Calculated properties

When CHC(O)O/Ir(100) is calculated with optB88-vdW//rev-vdW-DF2 (remark: the same calculation in rev-vdW-DF2 missed its lab check), the ΔE_f (vs. CH4(g), H2O(g), H2(g)) is 2.12 eV.
We ran LAK on r²SCAN geometries on a Zn atom (bonded to 4 O at 1.89 to 2.00 Å) in amorphous Ga-Zn oxide (Ga:Zn = 1:2) (defect-free, quenched sample 7) (remark: such values missed their lab check; a learned potential made the glass) and found that its ⁶⁷Zn quadrupolar coupling constant C_Q is -9.5 MHz.
When the aqueous equilibrium [Zr(OH)4(H2O)2] + C6H5NO2 ⇌ [Zr(C6H4NO2)(OH)3(H2O)] + 2 H2O (ligand, in any protonation state: picolinate) is calculated with r²SCAN-D4/SMD//B3LYP-D4 with 12 explicit outer waters (remark: not checked against measurements, and ωB97M-V/SMD's mean absolute error on binding constants is 2.5 log units), the common logarithm of the reaction equilibrium constant at 25 °C is 5.9.
We ran DFT-r2SCAN on an extra Ni atom in organosilicate glass (SiCOH) with CH2 as a quarter of its bridges (charge +2, Fermi level at mid-gap, mean over cells' lowest sites) (remark: not checked against measurements; the glass is a bond-switching model) and found that its heat of solution relative to bulk Ni is 5.29 eV and its dissolution energy with respect to a free Ni atom is 0.70 eV.
When the band of the antisymmetric C-H stretch of CH3 bonded to C (mixed with the C-H stretch of CH2 bonded to C and N; 13 modes per cell) at the reacting site after the step O-H* + Hf(NEt2)4 → O-Hf(NEt2)3* + HNEt2 on α-cristobalite SiO2(101) with 4.9 single silanols per nm² (1.6 nm² cell) is calculated with rev-vdW-DF2 (remark: such values missed their lab check in r2SCAN+rVV10; the product may have lower forms), the mean harmonic wavenumber weighted by IR intensity is 3009 cm-1.
We ran r²SCAN+rVV10//rev-vdW-DF2 on the reaction Mo(C6H6)2* → Mo(cyclo[CCHCHCHCHCH])(C6H6)* + H* on Mo(110) precovered with 9.1 CO per nm² (1.75 nm² cell) (remark: the same calculation in rev-vdW-DF2 missed its lab check on clean surfaces' barriers; the program warned about an electronic state; the barrier may be too low, as DFT didn't follow the whole path; DFT didn't follow the whole path) and found that its forward activation barrier from the adsorbed reactant is 0.94 eV.
We ran binary-encounter-Bethe (BEB) theory on G0W0 levels//ωB97X-D3(BJ) on gaseous TeF5 (name: tellurium pentafluoride) (remark: not checked against measurements) and found that its electron energy at the ionization cross section maximum is 113 eV.
We ran DFT-PBEsol on C diffusion along the coincidence interface of Cu(111) with bcc Ta(110) (matched at 14:10 surface cells, rotated by 10.2°, Ta strained by 3.1% and -2.7%) (remark: the same calculation in r2SCAN missed its lab check; an idealized interface; may depend on the cell's width; the defect probably lies lower away from the interface) and found that its E_segr vs the solute in its ground-state site in bulk Cu (<0 = bound) is -3.23 eV.
We ran DFT-HSE06 on Sc_Sr in cubic SrTiO3 (#221) and found that its nearest-neighbour Sc–O distance, charge state +1 is 2.04 Å and its displacement of Sc from the lattice site in charge state +1 is 0.78 Å.
When an N atom (bonded to 1 Si at 1.78 Å and 3 Ga at 1.89 to 1.99 Å; 1.9 Å from the defect's centre; 0.9 Å into the GaN from the interface) at a Ga dangling bond (backed by three N) (charge +1; 1.0 Å into the GaN from the interface) in a stack of GaN(1-100)–SiO2 interface structure is calculated with DFT-HSE06 (remark: one small model of the interface), the net charge on N from ground-state IAO population analysis is -0.93 e.
When Tc_Al in sapphire (Al2O3) (charge 0, spin 1, about C1 symmetry, nucleus: Al with 6 O at 1.85 to 1.98 Å, 3.51 Å from the atom with the most spin) is calculated with PBEsol on HSE06 geometries, the ²⁷Al C_Q is 1.75 MHz and the integrated spin magnetization in the atom's Voronoi volume is 0.005 electrons.
We ran rev-vdW-DF2 on an ordered monolayer of the phosphonic acid C6H7O3P (R-PO(OH)2 → RPO3* + H2, R = phenyl) on bare Al(111) substrate (3.63 molecules per nm², 1 per cell) (remark: not checked against measurements) and found that its substrate workfunction (WF) before SAM deposition is 4.25 eV.
We ran rev-vdW-DF2 on an ordered monolayer of the thiol C12H23F3S (R-SH → RS* + H*, R = 12,12,12-trifluorododecyl, H* on a surface anion) on clean wurtzite ZnO(10-10) (2.98 molecules per nm², 1 per cell) (remark: this kind of calculation missed its lab check; such tilts were far too large) and found that its chain tilt angle from the surface normal is 58 deg.
When aqueous dissociation ([Hf(C2O4)(H2O)6]^2+ = [Hf(C2O4)(OH)(H2O)4]^+ + H2O + H^+) (ligand, in any protonation state: oxalate) is calculated with ωB97M-V/SMD//B3LYP-D4 with no outer waters and a literature proton hydration energy (remark: this method missed its lab check; the method's mean absolute error on like measurements is 4.1 log units), the acid dissociation exponent at 25 °C is -5.2 and the standard Gibbs free energy of reaction at 25 °C is -29.8 kJ/mol.
We ran HSE06-D3(BJ)//r²SCAN+rVV10 on the reaction Y* + 3 HCl(g) + en(g) → Y vacancy holding 3 H + YCl3(en)(g) (en = ethylenediamine) at a top Y atom (originally bonded to 5 O) on clean Y2O3(111) slab with the bixbyite structure (1.94 nm² cell) (remark: not checked against measurements) and found that its overall reaction energy per removed atom is -2.58 eV.
We ran DD-r²SCAN on the v_Ga-Al_Zn associate in InGaZnO4 (#10) (with its cations ordered, net spin 1 μB at charge -1 and 0 μB at charge -2) (remark: one charge is never the lowest (negative U); the same atoms are lower as another defect) and found that its charge-state transition level (-1/-2) referenced to the VBM is 2.09 eV and its charge-state transition level (-1/-2) under the CBM is 1.99 eV.
We ran LAK on r²SCAN geometries on an O atom (bonded to 3 In; 3.09 Å from the defect) at interstitial H (charge -1; as a hydroxyl; nearest metals Zn at 2.3 Å, Ga at 2.6 Å, In at 2.7 Å, In at 2.7 Å and In at 2.8 Å) in non-crystalline In–Ga–Zn oxide with [In]:[Ga]:[Zn] = 1:2:1 (remark: such values missed their lab check; a learned potential made the glass; metals trap two of the electrons, and in HSE06 such forms are almost never as stable as charge +1; includes a lasting rearrangement of the glass) and found that its ¹⁷O quadrupolar coupling constant C_Q is 4.27 MHz.
We ran LAK with a full core hole on r²SCAN geometries on an O atom (neighbours Ga at 1.85 Å (which has 5 O), Ga at 1.96 Å (5 O), In at 2.08 Å (5 O)) in amorphous In-Ga oxide (In:Ga = 2:1) (defect-free, quenched sample 5, 1 eV broadening, energy scale calibrated to ZnO's measured peak) (remark: such values missed their lab check; a learned potential made the glass) and found that its oxygen K-edge XAS onset (0.25 Mb cross-section threshold) is 532.17 eV, its center of gravity of the O K-edge absorption from 528 to 548 eV is 538.95 eV, its oxygen K-edge absorption peak energy (1st of 2 peaks) is 534.8 eV and its O K-edge XAS peak position (peak 2 of 2) is 540.4 eV.
When gaseous ClF4 (name: chlorine tetrafluoride) is calculated with G0W0@ωB97X-D3(BJ)//ωB97X-D3(BJ) (remark: not checked against measurements), the binding energy of occupied level 7 counted down from the HOMO, degenerate levels counted once is 16.6 eV, the binding energy of occupied level 8 counted down from the HOMO, degenerate levels counted once is 17.1 eV, the binding energy of occupied level 9 counted down from the HOMO, degenerate levels counted once is 17.8 eV, the binding energy of occupied level 10 counted down from the HOMO, degenerate levels counted once is 19.0 eV, the binding energy of occupied level 11 counted down from the HOMO, degenerate levels counted once is 19.9 eV and the binding energy of occupied level 12 counted down from the HOMO, degenerate levels counted once is 20.8 eV.
We ran PBEsol on rescaled r²SCAN geometries on S_i in MoN (#62) (most stable site, S taken from H2S with release of H2) (remark: not checked against measurements; the defect's cell may have distorted, which slightly raises its energy; the small cell strains the interstitial, raising its energy) and found that its energy of solution ΔE_sol (ZPE not included) is 4.35 eV and its solution energy including r2SCAN zero-point energy is 4.30 eV.
When In_Al in Ni2Al3 (#164) (the lowest of the inequivalent sites) is calculated with optB86b-vdW on r²SCAN geometries (remark: not checked against measurements), the solution energy of In relative to bulk In and bulk Al is 1.03 eV.
When a C atom (in C4F5; bonded to 2 C, and to Si of the surface) of reacted hexafluorobutadiene (split into C4F5 (on Si) and F (on Si)) on F-terminated Si(100)-(2×1) (one F per dimer atom) (coverage 0.85 per nm²) is calculated with r²SCAN ΔSCF on r²SCAN+rVV10 geometries (remark: its lab check passed, but had no case like this; other products may be lower), the C 1s core-level binding energy (CLBE, from the surface's pre-adsorption vacuum level, aligned to one measured peak) is 290.77 eV.
We ran DFT-r2SCAN on Be on Si's site next to interstitial O in 4H-SiC (P63mc) (4H polytype, charge 0, on the Si site with 4 C at 1.89 to 1.90 Å, atom: C with 1 O at 1.58 Å and 3 Si at 1.86 to 2.00 Å, 1.6 Å from the defect) and found that its ground-state partial charge on carbon from Bader analysis is -1.59 e and its Bader charge difference Δq of C (defective minus pristine crystal) is 1.14 e.
When C on O's site next to N on O's site in monoclinic ZrO2 (P21/c) (charge +2, spin 1/2, on the O site with 3 Zr at a mean 2.09 Å and the O site with 3 Zr at a mean 2.09 Å, about C1 symmetry, nucleus: Zr with 5 O at 2.06 to 2.18 Å, 1 N at 2.28 Å and 1 C at 2.29 Å, 2.29 Å from the atom with the most spin) is calculated with DD-PBE0 on HSE06 geometries (remark: hardly checked against measurements for such a metal; the orbital term is left out, and may be large; the isotropic part lacks core polarization), the axial hyperfine parameter b of ⁹¹Zr (defined by A∥ = a + 2b) is -16.5 MHz.
We ran harmonic transition-state theory on rev-vdW-DF2 on the reaction Ta(NH)I3* → TaNI3* + H* on N-terminated ε-TaN(10-11) (remark: this method missed its lab check on barriers; a pose with a barely broken bond is lower; further bonds break past the saddle) and found that its log10 k_fwd (s⁻¹) at 200 °C is 1.6, its log10 k_fwd (s⁻¹) at 300 °C is 3.6 and its log10 k_fwd (s⁻¹) at 400 °C is 4.9.
When the reaction Sc(Me-amd)Cp2* + H* → Sc(Me-amd)(Cp)* + CpH* on Al/Sc-terminated Al3Sc(111) precovered with 6.9 H per nm² (2.03 nm² cell, Me-amd: N,N'-dimethylacetamidinate) is calculated with rev-vdW-DF2 (remark: this method missed its lab check on clean surfaces' barriers; the layer rearranges into a higher form than its reference, and a lower one may exist; the search may have missed a lower arrangement of the layer; the barrier may be too low, as DFT didn't follow the whole path; DFT didn't follow the whole path; the saddle is mainly another motion than the bond's breaking), the barrier height from the separately adsorbed reactants is 1.58 eV.
We ran RPBE on r²SCAN geometries on vacancy-mediated Mn diffusion in MoSi2 (#139) (on Mo's site, paired with a vacancy of Mo) (remark: the same calculation in r2SCAN missed its lab check; may not be converged with the cell's size; an upper bound; a lower path may be missing) and found that its activation energy of diffusion at a fixed vacancy concentration is 5.69 eV.
When CH3 adsorbed on Al/Co-terminated CoAl(110) precovered with 14.3 Al per nm² (0.91 nm² cell) is calculated with r²SCAN+rVV10//rev-vdW-DF2 (remark: the same calculation in rev-vdW-DF2 missed its lab check on clean surfaces; the slab's lower magnetic state isn't used), the adsorption energy (negative values indicate binding) is -2.61 eV and the shift in adsorption energy vs. the clean surface (positive if weaker) is -0.29 eV.
We ran PBE0-D3(BJ)/SMD//B3LYP-D4 on aqueous-phase scission of the indium–oxygen bond in In(OH)F(H2O)-OIn(OH)2(H2O) (a molecular model for In2O3) by H3PO4 (3 further explicit waters, etchant at 1 mol/L, a path on which the metal first binds the new group) (remark: this method missed its lab check; the metal has fewer neighbors than in many solids, so may react far more easily than its film; the metal may hold too few waters; ωB97M-V's barriers on metals are below measured ones; forms with a further bridge, which can be much lower, were left out) and found that its lg(k/s⁻¹) per bond from Eyring theory at 25 °C and c(etchant) = 1 mol/L is 5.5.
We ran DFT-r2SCAN on the Ti_Hf-P_Si associate in HfSiO4 (#141) (charge +1, C2v symmetry, atom: the defect's P, with 4 O as neighbours) and found that its ω_E (stiffest axis, all other atoms clamped) is 797 cm-1, its second-highest vibrational wavenumber from the single-atom partial Hessian (all other atoms frozen) is 717 cm-1 and its lowest vibrational wavenumber from the single-atom partial Hessian (all other atoms frozen) is 688 cm-1.
We ran binary-encounter-Bethe (BEB) theory on G0W0 levels//ωB97X-D3(BJ) on gaseous Sr(O2CH)2 (name: bis(formato)strontium) (remark: not checked against measurements) and found that its total ionisation cross section σ_ion for 100 eV electrons is 13.1 Å², its total ionisation cross section σ_ion for 200 eV electrons is 11.0 Å², its total ionisation cross section σ_ion for 500 eV electrons is 6.79 Å² and its total ionisation cross section σ_ion for 1000 eV electrons is 4.19 Å².
We ran r²SCAN+rVV10 on Ba+Ta co-substituted HfO2 with the tetragonal P42/nmc structure (cation-site fractions: 6.25% Ba, 12.5% Ta) (stress-free, one quasi-random Hf26Ta4Ba2O64 cell) (remark: not checked against measurements; the tetragonal cell is distorted, and is tetragonal only on average) and found that its B_VRH is 205 GPa and its G_H is 71 GPa.